1. BaCaSb4 (Pm), +1.6% biaxial strain in the (001) plane, other dimensions held: DFT-PBE ΔE vs. the undeformed cell 3.695 meV atom⁻¹, mean in-plane stress (negative in compression) 1.127 GPa
2. NaHSeO4 (#14), uniaxial strain ε = -1.2% along [001]: DFT-PBE ΔE vs. the undeformed cell 0.208 meV atom⁻¹, applied uniaxial stress (σ > 0 for tension) -0.330 GPa
3. Mg2CdZn2O5 (#160), uniaxial ε_[0001] = +3%, ε_⊥ = 0: PET-OMAD-S (machine-learned potential) ΔE vs. the undeformed cell 7.430 meV atom⁻¹, applied uniaxial stress (σ > 0 for tension) 6.328 GPa
4. Pb2AlNbO6 (#123), (001) biaxial strain, ε = +2%: MACE-MPA-0 (machine-learned potential) ΔE vs. the undeformed cell 8.871 meV atom⁻¹, mean in-plane stress (negative in compression) 5.387 GPa
5. Ge5Si3 (P3m1), +1.5% biaxial strain in the (0001) plane, other dimensions held: Tersoff (force field) ΔE vs. the undeformed cell 6.156 meV atom⁻¹, mean in-plane stress (negative in compression) 2.968 GPa
6. SnGeSi14 (#111), uniaxial strain ε = -3% along [100]: DFT-PBEsol ΔE vs. the undeformed cell 6.362 meV atom⁻¹, applied uniaxial stress (σ > 0 for tension) -3.070 GPa
7. Cu, biaxially strained by +2% in the (001) plane, cell otherwise fixed: EAM (force field) ΔE vs. the undeformed cell 8.125 meV atom⁻¹, mean in-plane stress (negative in compression) 5.254 GPa
8. HfZrCoP (#11), uniaxial ε_[100] = -2.25%, ε_⊥ = 0: PET-OMat-S (machine-learned potential) ΔE vs. the undeformed cell 6.873 meV atom⁻¹, applied uniaxial stress (σ > 0 for tension) -6.105 GPa